At the r²SCAN+rVV10 level, HBr on the clean wurtzite ZnO(10-10) surface (associative (non-dissociative) adsorption at 0.75 nm⁻²) (remark: at best metastable, as a reacted form is lower in r2SCAN+rVV10) shows a minimum Br-Zn distance between adsorbate Br and surface Zn of 2.64 angstrom and a largest-magnitude change in Br-H bond length on adsorption (signed) of 0.014 angstrom.